First-principles data

At the DFT-r2SCAN level, Ti12IrIn3 [P4/mmm] shows a cell volume per atom of 17.9 Å3/atom.
At the DFT-r2SCAN level, CaMg9Al3 [C2/m] shows an average Ca Bader charge of 1.31 e, an average Mg Bader charge of 1.03 e and an average Al Bader charge of -3.35 e.
According to r²SCAN shifted to the HSE06 gap, ThSF2 [Pmmn] has a long-wavelength index of refraction of 2.17, an ε_inf of 4.72, a n at 589 nm of 2.25, a Δn (long-wavelength limit) of 0.171, a birefringence at 589 nm of 0.207 and a constringence of 22.
According to r²SCAN+U, MgV4O10 [Pmm2] has a net magnetic moment μ of 0.00 μB per atom.
At the r²SCAN+rVV10 level, C18H9BO3 [C2/c] shows a principal EFG component Vzz at the B site of 3.99 ×10²¹ V/m², a quadrupole asymmetry parameter for boron of 0.00, a B quadrupolar coupling constant CQ (absolute value) of 3.91 MHz and a highest nuclear quadrupole resonance frequency of boron of 1.96 MHz.
According to r²SCAN+rVV10, RaIn2I8 [C2/m] has an average atomic basin volume of radium from Bader analysis of 35.6 Å^3, an average atomic basin volume of indium from Bader analysis of 21.4 Å^3 and an average atomic basin volume of iodine from Bader analysis of 53.1 Å^3.
According to r²SCAN+rVV10, PtCrSe4 [C2/m] has a volume scaling exponent of the magnetic moment of 0.34 and a B of 49.5 GPa.
According to DFT-r2SCAN, La3PtGa10 [Pmmm] has an Im ε_inter at ħω = 3 eV of 17 and an Im ε_inter at ħω = 5 eV of 8.7.
At the DFT-r2SCAN level, ScZrInAl [P4mm] shows an ε′(633 nm) of 2.2 and an ε″(633 nm) of 17.
At the r²SCAN+rVV10 level, Rb2SnAsH [P21/m] shows a cell volume per atom of 31.0 Å3/atom.
At the r²SCAN+U+rVV10 shifted to the HSE06 gap level, Fe3(SO4)2(OH)5·2H2O [P1] shows a long-wavelength index of refraction of 1.77, an ε_inf of 3.12, a n at 589 nm of 1.81, a Δn (long-wavelength limit) of 0.057, a birefringence at 589 nm of 0.071 and a constringence of 23. When Fe6S4O21(H2O)9 (borgstroemite, R-3m) is measured, the refractive index is 1.816 (at 589 nm, single tabulated value).
At the DFT-r2SCAN level, Y6Ag5Al [Cmmm] shows a N_4d(EF) of Y in states/(eV·Y atom) of 0.77, a N_4d(EF) of Ag in states/(eV·Ag atom) of 0.052 and a N_3p(EF) of Al in states/(eV·Al atom) of 0.55.